Calculations on a free-standing 2D crystal of Na1 Sb1 Se1 Te1 with HSEsol yield a valence band maximum below the vacuum level of 4.84 eV.

Calculations on a sheet of Sn2NBr with PBEsol yield a valence band maximum below the vacuum level of 5.23 eV.